DFT results

compound, space group, method, result
HfMoSi, "Pnma, no. 62", r²SCAN, cell volume per atom 16.4 Å³/atom
CuCdGaS3, "C2221, no. 20", r²SCAN+rVV10, E_f -0.72 eV per atom